| formula | system | method | length of the F–P bond in the adsorbed state [Å] |
|---|---|---|---|
| PF3 adsorbed on Si-terminated PtSi(011) (axes b < a < c) precovered with 10.1 Si per nm² | 1.58 nm² cell | rev-vdW-DF2 | 1.60 |